Hf2Ni2Si3 in C2/m was studied in r2SCAN, where its density equals 9.03 g/cm³, its energy above competing phases equals 176 meV/atom, its cohesive energy equals 5.78 eV/atom and its states at Fermi level equals 0.52 per eV per atom.
Within r²SCAN+rVV10, AsSc3Te2 in R-3m is found to have a density of 5.49 g/cm³, an energy above competing phases of 6 meV/atom, a cohesive energy of 4.95 eV/atom and a states at Fermi level of 0.70 per eV per atom.
Within r2SCAN, AuIr2 in P-3m1 is found to have a density of 21.12 g/cm³, an energy above competing phases of 231 meV/atom, a cohesive energy of 5.66 eV/atom and a states at Fermi level of 0.78 per eV per atom.
Ge2Ir4Sr in P42/mnm was studied in r2SCAN, where its density equals 13.98 g/cm³, its energy above competing phases equals 69 meV/atom, its cohesive energy equals 5.88 eV/atom and its states at Fermi level equals 0.32 per eV per atom.
Within r2SCAN, lanthanum fluoroselenide in P63/mmc is found to have a density of 6.18 g/cm³, an energy above competing phases of -19 meV/atom and a cohesive energy of 5.79 eV/atom.
Within r2SCAN, Hg3CdTe4 in P-43m is found to have a density of 7.17 g/cm³, an energy above competing phases of 3 meV/atom and a cohesive energy of 1.73 eV/atom.
La5Mo2O12 in C2 was studied in r²SCAN+U, where its density equals 6.07 g/cm³ and its energy above competing phases equals -3 meV/atom.
cristobalite-type boron arsenate was studied in r2SCAN, where its density equals 3.63 g/cm³, its energy above competing phases equals -50 meV/atom and its cohesive energy equals 5.18 eV/atom. In the lab, it shows a density of 3.642 g/cm³.
Within PBEsol, Au6Cs8Na in R-3 is found to have a density of 6.09 g/cm³, an energy above competing phases of 52 meV/atom and a states at Fermi level of 0.45 per eV per atom.
Er2Te4O11 in C2/c was studied in HSE06, where its density equals 6.91 g/cm³ and its energy above competing phases equals -1 meV/atom.
Al3FeSi2Y3 in P-62m was studied in r2SCAN, where its density equals 4.44 g/cm³, its energy above competing phases equals 6 meV/atom, its cohesive energy equals 4.78 eV/atom and its states at Fermi level equals 0.17 per eV per atom.
Within r2SCAN, AsSe2 in C2 is found to have a density of 4.46 g/cm³, an energy above competing phases of 13 meV/atom and a cohesive energy of 2.75 eV/atom.
Within r2SCAN, Al3Au7Ca2 in P2/m is found to have a density of 10.91 g/cm³, an energy above competing phases of 63 meV/atom, a cohesive energy of 3.81 eV/atom and a states at Fermi level of 0.36 per eV per atom.
Ni3Sb4Zr3 in I-43d was studied in r2SCAN, where its density equals 8.28 g/cm³, its energy above competing phases equals 16 meV/atom and its cohesive energy equals 4.84 eV/atom.
divanadium trioxide in C2/c was studied in r²SCAN+U, where its density equals 4.91 g/cm³ and its energy above competing phases equals -47 meV/atom. Experimentally, V2O3 (corundum, R-3c) has a density of 4.87 g/cm³ (given as specific gravity).
Within r²SCAN+rVV10, BiPb2Se2Te2 in C2/m is found to have a density of 7.73 g/cm³, an energy above competing phases of 105 meV/atom, a cohesive energy of 3.11 eV/atom and a states at Fermi level of 0.28 per eV per atom.
Within rev-vdW-DF2, Ba2Cu2Na3 in Cmmm is found to have a density of 3.24 g/cm³, an energy above competing phases of 12 meV/atom and a states at Fermi level of 0.62 per eV per atom.
Within r²SCAN+rVV10, Hg3In4S in R-3m is found to have a density of 9.27 g/cm³, an energy above competing phases of 11 meV/atom, a cohesive energy of 2.17 eV/atom and a states at Fermi level of 0.26 per eV per atom.
Within r2SCAN, LaO4Y in Cm is found to have a density of 5.71 g/cm³, an energy above competing phases of 29 meV/atom and a cohesive energy of 6.38 eV/atom.
Within r2SCAN, Si2Zr3 in P4/mbm is found to have a density of 5.85 g/cm³, an energy above competing phases of -27 meV/atom, a cohesive energy of 6.21 eV/atom and a states at Fermi level of 0.76 per eV per atom. When Si2Zr3 (P4/mbm) is measured, the density is 5.86 g/cm³ (D5_a tetragonal).
Br4HoRb in C2/c was studied in r²SCAN+rVV10, where its density equals 3.59 g/cm³ and its energy above competing phases equals 53 meV/atom.
As3La4Se in Cmmm was studied in r2SCAN, where its density equals 6.06 g/cm³, its energy above competing phases equals 1 meV/atom, its cohesive energy equals 5.35 eV/atom and its states at Fermi level equals 0.26 per eV per atom.
Within r2SCAN, BaGe in Cmcm is found to have a density of 5.27 g/cm³, an energy above competing phases of -30 meV/atom, a cohesive energy of 3.67 eV/atom and a states at Fermi level of 0.22 per eV per atom.
Mg2O8W3 in P63mc was studied in r²SCAN+U, where its density equals 8.40 g/cm³ and its energy above competing phases equals 81 meV/atom.